compound, symmetry, case, method, result
GaY4S3, "I4/mmm, No. 139", spin-orbit: if heavy, r²SCAN, "electrical resistivity due to phonon scattering at room temperature in the direction of highest conductivity (r²SCAN plus any spin-orbit coupling correction) 23.45 micro-ohm cm; r2SCAN electrical resistivity anisotropy ratio (max/min, including any SOC correction) 1.11; electrical resistivity due to phonon scattering at 77 K in the Ziman approximation, using r2SCAN with any correction for spin-orbit interaction 3.17 micro-ohm cm; d ln ρ_e-ph/dT at room temperature (r2SCAN, SOC-corrected where applicable) 0.374 % per K; electron transport relaxation time τ_tr at room temperature (Drude model, r2SCAN, incl. any SOC correction) 18.7 fs; ħω_p (r²SCAN) 3.29 eV"
ZnCa, "Pm-3m, No. 221", spin-orbit: if heavy, r²SCAN, "electrical resistivity due to phonon scattering at room temperature in the direction of highest conductivity (r²SCAN plus any spin-orbit coupling correction) 14.15 micro-ohm cm; r2SCAN electrical resistivity anisotropy ratio (max/min, including any SOC correction) 1.00; electrical resistivity due to phonon scattering at 77 K in the Ziman approximation, using r2SCAN with any correction for spin-orbit interaction 2.90 micro-ohm cm; d ln ρ_e-ph/dT at room temperature (r2SCAN, SOC-corrected where applicable) 0.346 % per K; electron transport relaxation time τ_tr at room temperature (Drude model, r2SCAN, incl. any SOC correction) 8.6 fs; r2SCAN plasma energy including any spin-orbit correction 6.32 eV"